First-principles data

At the RPBE on r²SCAN geometries level, dissolved Ni in Ti (P6_3/mmc, no. 194) (remark: the same calculation in r2SCAN missed its lab check on differences between solutes; this route is in doubt) shows an equilibrium Ea for diffusion via vacancies, from the ground-state site of 2.71 eV.

According to LAK on r²SCAN geometries, a Zn atom (bonded to 3 O and 1 H; to 4 O without the defect; 1.99 Å from the defect) at an O vacancy holding two H (charge +2; as one H on metal and a hydroxyl; the missing O was bonded to 1 In, 2 Ga and 1 Zn; nearest metals Ga at 1.7 Å, Zn at 2.0 Å, In at 2.2 Å, Ga at 2.9 Å and In at 3.8 Å) in amorphous In-Ga-Zn oxide (In:Ga:Zn = 2:1:1) (remark: such values missed their lab check; a learned potential made the glass) has a ⁶⁷Zn quadrupole coupling constant (C_Q) of 38.3 MHz.

According to HSE06-D3//r²SCAN+rVV10, C2H4 adsorbate on the clean (110) face of rutile-structured TiO2 (associative (non-dissociative) adsorption at 0.87 nm⁻²) (remark: depends on the slab's thickness) has an Ead (negative values indicate attraction to the surface) of -0.69 eV.

According to PBEsol on HSE06 geometries, the Fe_Ga-Li_i complex in wurtzite GaN (P6_3mc, no. 186) (charge +1, spin 5/2, about Cs symmetry, nucleus: Fe with 4 N at 1.96 to 1.99 Å, part of the defect and with the most spin) has a Voronoi spin population of the atom of 3.834 electrons.

According to r²SCAN+rVV10, a C atom (bonded to H and 2 C) of intact adsorbed hexafluoroacetylacetone (enol) on adsorbate-free Al (111) facet (coverage 0.91 × 10¹⁴ cm⁻²) has a r(C-H) of 1.08 Å, a shortest C–C bond length of 1.34 Å, a C-C bond length (max) of 1.48 Å and a perpendicular height above the outermost heavy atom of the adsorbate-free substrate of 3.2 Å.

According to HSE06 band edges on the r²SCAN+rVV10 line-up, an orthorhombic (Pca2_1) Hf0.5Zr0.5O2(001) ferroelectric capacitor with Ti-terminated TiN(111) electrodes at zero bias (8 cation planes thick, ordered alloy, rock-salt TiN strained to fit the film, abrupt single-domain model, polarization counted from cubic fluorite, with Zr in place of all the outermost cations at its top interface, polarized toward the top interface) (remark: this method missed its lab check; electrons in the film probably pin an interface's barrier) has an n-type Schottky barrier with polarisation pointing away from the interface of 1.27 eV, an EC − EF at the interface that the polarisation points towards of 0.77 eV, a hole Schottky barrier height with polarization pointing away from the interface of 4.48 eV and an EF − EV at the interface that the polarisation points towards of 4.99 eV.

At the HSE06 ΔSCF on r²SCAN+rVV10 geometries level, a surface Hf atom (bonded to 4 F and 4 O; 2.2 Å below the adsorbate-free surface's top heavy atom) beside intact adsorbed AsH3 on fluorinated (-111) face of monoclinic-phase HfO2 carrying 18.3 fluorine atoms per square nanometer (coverage 0.76 × 10¹⁴ cm⁻²) (remark: its lab check passed, but had no case like this; the surface is metastable, as it has a lower form; a bond of the surface opens; less sure for a transition metal in a compound) shows a hafnium 4f7/2 core-electron binding energy shift (ΔCEBE) from the same level in the substrate of 1.02 eV.

According to r²SCAN on r²SCAN+rVV10 geometries, the reaction Ge-O + HCl → Ge-Cl + H-O of one molecule with one Ge-O bond in a-GeO2 (a single typical 1.75 Å bond between the attacked Ge (bound to 4 O) and the leaving O (bound to 2 Ge, bond angle 126°)) (remark: the same calculation in r2SCAN+rVV10 missed its lab check on reaction energies; a learned potential made the glass) has an energy of the product minus that of the free molecule plus the empty glass of 0.63 eV.

According to r²SCAN-D4/SMD//B3LYP-D4, acid hydrolysis of the Si–N bond in the silicon nitride cluster model Si(NHSiH3)2(NH2)-NHSiH3 by H3O⁺ in aqueous solution (explicit solvation by 3 further H2O, 1 mol dm⁻³ etchant, by an associative mechanism) (remark: this method missed its lab check) has a free energy of adduct intermediate IM3 with respect to the isolated reactants at 25 °C of -19.7 kJ mol⁻¹ and a ΔG_IM4 relative to the sum of the isolated reactants (adduct, T = 25 °C) of -25.8 kJ mol⁻¹.

According to r²SCAN+rVV10, antipolar orthorhombic (Pbca) ZrO2 with Eu on 12.5% of the cation sites and compensating vacancies on 3.12% of the O sites (stress-free, one quasi-random Zr28Eu4O62 cell) has an effective coordination number around Eu of 7.0, a mean bond length of europium atoms of 2.345 Å, an effective coordination number around Zr of 6.5, a mean bond length of zirconium atoms of 2.141 Å, an effective coordination number around O of 3.3 and a mean bond length of oxygen atoms of 2.156 Å.

At the B3LYP-D4/C-PCM level, the sixth intermediate in the aqueous cleavage of the Si-O bond of Si(NH2)2(OH)-OSiH3 (a cluster model of silicon oxynitride) by H3PO4 with H3O⁺ (3 further explicit waters, etchant at 1 mol/L, its parts already together, associative path; at this point: adduct) shows an interatomic distance r(Si-O) for the bond to the departing group of 1.737 Å.

At the r²SCAN ΔSCF level, the Be_Ga-S_O complex in monoclinic Ga2O3 (charge +1, on the Ga site with 4 O at 1.84 to 1.87 Å and the O site with 3 Ga at 1.84 to 1.94 Å, atom: Be with 3 O at 1.60 to 1.65 Å and 1 S at 2.14 Å, part of the defect) (remark: such values missed their lab check, which had only other elements; functionals differ on Be's initial-state shifts) shows an initial-state Be 1s binding-energy shift with respect to the Be_Ga defect with charge -1 of 0.68 eV and a final-state screening term in ΔEB(Be 1s) relative to Be_Ga(q = -1) of -0.22 eV.

At the r²SCAN+rVV10 level, tetragonal (P42/nmc) Hf0.5Zr0.5O2 with Ba on 3.12% of the cation sites and compensating vacancies on 1.56% of the O sites (clamped to the polar phase's (111) plane at -2% biaxial strain, in its own lowest orientation, one quasi-random Zr16Hf15BaO63 cell) (remark: this method missed its lab check; the tetragonal cell is distorted, and is tetragonal only on average) shows a ΔE vs. polar Pca21 film of 17.4 meV per formula unit.

At the r2SCAN level, In2O3 (cubic, Ia-3) with a substitutional Mo content of 9.5×10²⁰/cm³ (3.12% of In lattice sites) (neutral dopant in a periodic supercell, site coordinated by 6 O, undoped r2SCAN lattice parameters, site symmetry -3, without SOC) (remark: not checked against measurements; another form is close in energy, and other methods may prefer it; dopant states pin the Fermi level, so the carrier count is an estimate) shows a net magnetic moment per dopant of 2.83 μ_B, a local spin moment m_Mo of 2.35 μ_B and a mag. moment on the atoms bonded to Mo of 0.04 μ_B.

According to HSE06, interstitial H near the interface of SiO2 on relaxed Si0.25Ge0.75(001) (Si0.25Ge0.75 side of interface 1 at 8.7 Å, 1 Ge + 1 Si bonded (q = +1) and 1 Si bonded (q = -1)) (remark: one site in one model; its depth differs with its charge) has a net spin magnetic moment in charge state +1 of 0.00 μ_B, a H–Si bond length, the shortest bond of the H atom, in charge state +1 of 1.568 Å and a partial charge of the hydrogen atom from intrinsic atomic orbitals, charge state +1 of -0.12 e.

At the LDA on rescaled PBEsol geometries level, the step along [01-1] (that of faces tilted towards (111)) on the (211) surface of Mo (Im-3m, no. 229) (not reconstructed, height of one monolayer) (remark: not checked against measurements; not converged with the slab's thickness or the k-mesh; not resolved from the numerical error) shows an A in the step energy per length β(w) = β0 + A/w² (w = terrace width) of -391 meV Å.